DFT results

Crystal	Case	Theory	Remark	Result	experiment
α-Cr (110) surface	4.0 Å film	GGA-PBEsol	doubtful	work function φ 4.7 eV	Cr (α, bcc, Im-3m): work function 4.5 eV
MoSi2-type OsAl<sub>2</sub>	V<sub>Os</sub><sup>×</sup> defect, under -1.6% of biaxial strain in the (001) plane, 27-atom cell, Os-rich	GGA-PBEsol	doubtful: it includes the strain energy of another functional's geometry	formation enthalpy 2.7 eV	-